Simulation summary

## Se (Cmme, #67), at 4.5 GPa
optPBE-vdW results
remark: doubtful: the cell's symmetry or starting geometry may have kept it from a lower structure
density of states within about 0.4 eV of the Fermi level: 0.562 states/eV per atom

## TaZnAl2 (I4/mmm, #139)
BLYP results
elastic constant C13: 55.76 GPa
elastic constant C33: 223.4 GPa
elastic constant C44: 75.87 GPa
Poisson's ratio (Hill average): 0.235
longitudinal speed of sound in a polycrystal: 5.320 km/s
transverse speed of sound in a polycrystal: 3.130 km/s

## InGaAl2N4 (P3m1, #156)
LDA results
volume: 12 Å³ per atom

## L12 TiPt3, +0.5% [001] uniaxial strain
TPSS results
remark: doubtful
density of states within about 0.2 eV of the Fermi level: 0.475 states/eV per atom

## Ca2NiO3F (P4/nmm), on the lattice of Sr2NiO3F
PBEsol+DMFT results
largest lasting moment of a d shell in the paramagnet: 0.992 μB
largest instantaneous moment of a d shell: 1.433 μB
mass enhancement of the quasiparticles: 3.464

## Cu5Co7 (P3m1, #156), using the Ru5Co7 cell parameters
r2SCAN results
density of states within about 0.4 eV of the Fermi level: 0.721 states/eV per atom
spin polarisation near the Fermi level: -59.94 %
largest spin moment on one atom: 1.986 μB

## CsGeBiI6 (P312, #149)
PBEsol results
lowest optical phonon at the zone centre (negative if imaginary): 14.79 cm⁻¹
mean electronic relative permittivity: 4.707
long-wavelength refractive index (mean over directions): 2.170

## Pb2Zn2Se3Te (C2, #5)
MN15-L results
remark: doubtful
hole mass (harmonic mean over directions): 0.664 m_e